DFT results

r2SCAN+rVV10 run on polar Pca2₁ Hf0.5Zr0.5O2 containing Be on 3.12% of cation sites together with compensating O-site vacancies on 1.56% of O sites, (111) film, +2% biaxial strain, Zr16Hf15BeO63 SQS cell, homogeneous polarization switching with polar and spacer layers interchanged finished: mean anion displacement between the two polarization states, relative to the cations = 0.450 Å, average effective charge carried by an anion during switching = -2.02 e
r2SCAN ΔSCF on r2SCAN+rVV10 geometries run on fluorinated monoclinic HfO2(001), with 7.6 bridging F per nm², O atom (bonded to H and C; donating an H bond to O) of intact adsorbed HCOOH, coverage 0.95 per nm² (remark: not checked against measurements; one of several forms of this termination; the surface is metastable, as it has a lower form) finished: O 1s CLS vs. gaseous HCOOH (O site bonded to H and C) = -1.42 eV, ΔBE_i(O 1s) vs. gas-phase HCOOH, O bonded to H and C = 0.37 eV, final-state effect on the O 1s CLS relative to gaseous HCOOH (O bonded to H and C) = -1.79 eV
transition-state theory on rev-vdW-DF2//r2SCAN+rVV10 run on clean copper (100) surface, reaction N2H4 → NHNH2* + H* (dissociative adsorption), slab model with a 1.01 nm² lateral cell (remark: r2SCAN+rVV10 missed its lab check on barriers) finished: log10 of the rate constant in s⁻¹ from the adsorbed state at 400 °C = 6.4
r2SCAN meta-GGA run on 7.6×10²⁰ cm⁻³ Se-doped SiC (polytype 3C, F-43m, C-site dopant fraction 1.56%), periodic dopants in the neutral charge state, lattice vectors of the r2SCAN-relaxed undoped host, spin-orbit effects omitted (remark: not checked against measurements) finished: band velocity at the Fermi surface normalized to the undoped band's (corrected for the dopant array's band folding) = 1, fraction of spectral weight remaining in the unfolded band at the Fermi surface (FS) = 78 %, Se character of the band at the Fermi surface = 2.8 %, band weight on replaced host atom (undoped, at FS) = 0.4 %
PBEsol on HSE06 geometries run on 3C-carborundum, Au(Si), 3C polytype, charge -2, spin 1/2, about Cs symmetry, nucleus: C with 4 Si at 1.87 to 1.90 Å, 6.38 Å from the atom with the most spin, mean of 2 alike finished: A_iso(¹³C) = 14.8 MHz, anisotropic ¹³C HFC A_aniso (A∥ = A_iso + 2A_aniso) = 2.05 MHz, spin density integrated over the atom's Voronoi cell = 0.021 electrons
r2SCAN-D4/SMD//B3LYP-D4 run on Si–O bond-breaking reaction of the SiO2 model cluster Si(OSiH3)3-OH with HO2⁻ (O–O bond retained) in water, extra explicit waters: 3, etchant: 1 M, mechanism: associative (remark: this method missed its lab check) finished: decadic logarithm of the Eyring–Polanyi rate per bond in s⁻¹ at 25 °C with etchant at 1 mol dm⁻³ = 0.6
LAK on r2SCAN geometries run on In2O3 in the amorphous phase, O atom (bonded to 4 In at 2.21 to 2.38 Å), defect-free quenched configuration #6 (remark: such values missed their lab check; a learned potential made the glass) finished: NQCC C_Q for ¹⁷O = 2.74 MHz
HSE06 hybrid DFT run on ordered Hf0.5Zr0.5O2 (No. 7), Y(Hf)-Al(Zr), polar orthorhombic phase, Hf and Zr in alternate (001) planes, charge -1, spin 1/2, about C1 symmetry, nucleus: O with 1 Al at 1.92 Å, 1 Zr at 2.40 Å and 1 Y at 2.43 Å, with the most spin (remark: this charge is never the stable one) finished: ¹⁷O hyperfine coupling (A_xx + A_yy + A_zz)/3 = -49.4 MHz, uniaxial hyperfine constant b of the oxygen-17 nucleus (A∥ = a + 2b) = -124 MHz, ¹⁷O quadrupole coupling constant = -13.6 MHz, asymmetry of the EFG tensor = 0.31, spin density integrated over the atom's Voronoi cell = 0.820 electrons, atomic s spin population ρ_s (PAW sphere) = 0.012 electrons
r2SCAN+rVV10 run on In4 cluster adsorbed on clean NiAl(110), lowest-energy non-flat-lying structure finished: shortest intracluster In–In distance = 3.05 Å, d_min to surface Ni = 2.53 Å, net Bader charge of the cluster = 0.62 e, μ_spin(cluster), Hirshfeld = 0.0 Bohr magnetons, adhesion energy of the cluster to the support, without cluster relaxation energy (positive = attractive) = 6.66 eV
r2SCAN meta-GGA run on amorphous In-Ga oxide (In:Ga = 3:1), O atom (bonded to 4 In; 2.68 Å from the defect) at interstitial H (charge -1; as H on metal; nearest metals In at 1.8 Å, In at 1.9 Å, In at 3.0 Å, In at 3.1 Å and In at 3.1 Å) (remark: not checked against measurements; a learned potential made the glass; usually not the lowest form at this charge; without the cell's charged background, about 0.2 eV higher per unit of positive charge; with the core hole its sign may differ) finished: initial-state oxygen 1s core-electron binding energy minus its mean value in the film without defects = 0.28 eV, initial-state chemical shift of the O 1s XPS binding energy from the same atom's defect-free value = -0.17 eV
r2SCAN ΔSCF on r2SCAN+rVV10 geometries run on bare W(110), Cl atom (bonded to 3 W of the surface; one of 2 alike) of reacted WCl6 (split into Cl4W (on W) and 2 × Cl (on W)), coverage 0.88 per nm² (remark: not checked against measurements; other products may be lower) finished: BE(Cl 2p3/2) + Φ(adsorbate-free surface) − BE(Cl 2p3/2, Cl bonded to W in WCl6 gas) = -1.24 eV, Cl 2p3/2 BE shift, initial-state part (adsorbate-free surface WF added, reference: Cl bonded to W in gas-phase WCl6) = 0.98 eV, Cl 2p3/2 BE shift due to final-state effects, referenced to Cl bound to W in WCl6 vapor (WF of the adsorbate-free surface added to the BE) = -2.22 eV
r2SCAN+rVV10//rev-vdW-DF2 run on reaction HCOOH* → HCO* + OH* on Ru(0001) precovered with 1.3 chd per nm², 1.59 nm² cell, chd: 1,3-cyclohexadiene (remark: the same calculation in rev-vdW-DF2 missed its lab check on clean surfaces' barriers; an adsorbed state may be short-lived; the search may have missed a lower arrangement of the layer) finished: reverse barrier height, E_b,rev, from products at infinite separation on the surface = 0.86 eV
HISS run on monoclinic gallia, H(i)-S(O), O site, CN = 3 (Ga), d_avg = 1.91 Å, M = 0 μB (q = +3), 1 μB (q = +2) (remark: a lower electronic state was found; one charge is never the lowest (negative U); the pair isn't bound at some charges; one vibration describes it poorly; the host also self-traps holes; such barriers missed their lab check, and real ones can be far lower) finished: classical hole capture barrier at charge +2 from the configuration coordinate diagram = 0.28 eV
LC-ωPBE-D3(BJ)/SMD//B3LYP-D4 run on aqueous, acetic acid-promoted hydrolysis of the Si–N linkage of the silicon nitride cluster Si(NHSiH3)2(OH)–NHSiH3, with 3 extra explicit water molecules and 1 M etchant, via an associative route other than the lowest route identified (remark: this method missed its lab check; ωB97M-V's Si-N barriers are far below those from measured etch rates) finished: ΔG‡(25 °C, largest rise from reactants or any earlier minimum) = 63.2 kJ/mol
LAK on r2SCAN geometries run on rutile GeO2 (P42/mnm) with a 2.08% F fraction on the O sublattice (1.5×10²¹ cm⁻³), periodic dopants in the neutral charge state, lattice vectors of the r2SCAN-relaxed undoped host, spin-orbit effects omitted (remark: the same calculation in HSE06 missed its lab check) finished: computed E_g(doped) − E_g(undoped), taken between host-like band edges = -0.067 eV
LAK on r2SCAN geometries run on GaN (P63mc) at a doping level of 2.7×10²¹ cm⁻³ (6.25% substitution of Ga by In), periodic dopants in the neutral charge state, lattice vectors of the r2SCAN-relaxed undoped host, spin-orbit effects omitted (remark: not checked against measurements) finished: number of mobile carriers per dopant in the bands of the host = 0.00
RPBE//r2SCAN+rVV10 run on clean AlN(10-10), neutral Sb atom on N's site, 1.23 nm² cell (remark: r2SCAN+rVV10 missed its lab check; includes a rearrangement of the surface) finished: surface segregation energy referenced to layer 6, negative if favored = -6.89 eV, segregation energy from the 6th to the 2nd atomic layer, negative if favorable = -5.36 eV, segregation energy from the sixth atomic layer to the third atomic layer, negative if favourable = -1.02 eV, segregation energy from layer 6 to layer 4, negative if favorable = -0.28 eV
rev-vdW-DF2 run on atomic N on the Si-terminated MnP-type RhSi(011) surface, axes b < a < c, the most weakly bound atom of an adsorbed layer of 5.1 N atoms/nm² (4 per cell), with the others left on the surface, most stable site (remark: metastable, as a structure with another adatom moved lies lower) finished: ν_min(N) (lowest of 3 modes, fixed host) = 196 cm^-1, N vibrational frequency (second highest of three modes, frozen lattice) = 419 cm^-1, highest of three vibrational eigenfrequencies with only the N atom free to move = 737 cm^-1
ωB97X-D3(BJ) run on reactant complex (RC) for the ligand-exchange reaction Ga(C2H5)(CH3)2 + Al(CH3)3 → Ga(CH3)3 + Al(C2H5)(CH3)2 in the gas phase, S = 0 finished: Al–C distance (bond formed in the reaction) = 3.68 Å, Mayer bond order (MBO) of the Al–C bond created during the reaction = 0.00
harmonic transition-state theory on optB88-vdW//rev-vdW-DF2 run on SiH3N(CH3)2* → SiH2N(CH3)2* + H* step on Si-terminated CoSi2(111) at an acetylacetonate (acac) precoverage of 3.4 nm⁻², 1.49 nm² cell, acac: acetylacetonate (remark: the same calculation in rev-vdW-DF2 missed its lab check on clean surfaces' barriers; the surface itself rearranges; the layer rearranges into a lower form than its reference; an adsorbed state may be short-lived; it may split as it lands; the layer has a lower arrangement that the search missed; counts from the reactant's rearranged layer; the top may be too high, as its layer is in a higher form than the reactant's; may be too fast, as any rise to the separated fragments isn't counted) finished: log10 of the forward rate constant in s⁻¹ at 200 °C = -1.9, log10 of the forward rate constant in s⁻¹ at 300 °C = 0.0, log10 of the forward rate constant in s⁻¹ at 400 °C = 1.4
DD-RSH-CAM run on InAl3P4 (P-43m), interstitial Ni, an ordered alloy (remark: a lower state may be missing; this method missed its lab check on levels) finished: spectral width of the emission at room temperature (e⁻ capture, initial q = +2) = 0.24 eV
harmonic transition-state theory on rev-vdW-DF2 run on elementary step cyclo[CCCHCH(O)CHCH]* + O* -> cyclo[CCCHCCH(O)CH]* + OH* on the Ir(100) surface (remark: this method missed its lab check on barriers) finished: log10 of the forward rate coefficient in s⁻¹ per surface site at 200 °C, for unit coverages of the reactants = -1.0, log10 of the forward rate coefficient in s⁻¹ per surface site at 300 °C, for unit coverages of the reactants = 1.4, log10 of the forward rate coefficient in s⁻¹ per surface site at 400 °C, for unit coverages of the reactants = 3.1, log10 of the backward rate constant in site⁻¹ s⁻¹ at 300 °C and unit coverages = 8.9
PBEsol on HSE06 geometries run on wurtzite zinc monoxide (No. 186), Pd(Zn), charge +1, spin 3/2, about C3v symmetry, nucleus: Zn with 4 O at 1.95 to 2.02 Å, 3.24 Å from the atom with the most spin, mean of 3 alike finished: C_Q(⁶⁷Zn) = 12.2 MHz, spin density integrated over the atom's Voronoi cell = 0.009 electrons
r2SCAN with semicore states run on amorphous 2:3:1 indium-gallium-zinc oxide, O atom (bonded to 2 In and 1 Ga at 1.88 to 2.14 Å), defect-free quenched configuration #5 (remark: such values missed their lab check; a learned potential made the glass) finished: NQCC C_Q for ¹⁷O = 5.27 MHz